Computed values

| Compound | Symmetry | System | Theory | Remark | Result |
|---|---|---|---|---|---|
| indium(II) telluride (InTe) | Fm-3m | at 4 GPa | PBE+D3 | - | electronic DOS in a window of about ±0.2 eV centered on the Fermi energy 0.435 states/eV per atom |
| ScAg2Cd | Fm-3m | - | DFT (LDA) | - | electronic DOS in a window of about ±0.2 eV centered on the Fermi energy 0.682 states/eV per atom; mean magnitude of the group velocity on the Fermi surface 4.957 10⁵ m/s |
| Ge | - | sheet | DFT (PBE) | - | electronic DOS in a window of about ±0.2 eV centered on the Fermi energy 0.120 states/eV per atom |
| La2BiAlO6 | P4/mmm | - | DFT (PBE) | doubtful | electronic DOS in a window of about ±0.2 eV centered on the Fermi energy 0.510 states/eV per atom |
| ordered Zr0.5Ti0.5Ge | Pmn21 | same cell size and shape as ZrTiSi2 | WC | - | electronic DOS in a window of about ±0.2 eV centered on the Fermi energy 0.269 states/eV per atom |
| Pt2Si | Fm-3m | - | DFT (PBE) | - | electronic DOS in a window of about ±0.2 eV centered on the Fermi energy 0.578 states/eV per atom; mean magnitude of the group velocity on the Fermi surface 5.063 10⁵ m/s |
| AuInO2 | R-3m | on the lattice of AgInO2 | DFT (PBEsol) | - | electronic DOS in a window of about ±0.2 eV centered on the Fermi energy 0.187 states/eV per atom; mean magnitude of the group velocity on the Fermi surface 2.068 10⁵ m/s |
| PdCuNiSn | F-43m | - | SCAN | - | electronic DOS in a window of about ±0.2 eV centered on the Fermi energy 0.481 states/eV per atom; mean magnitude of the group velocity on the Fermi surface 7.331 10⁵ m/s |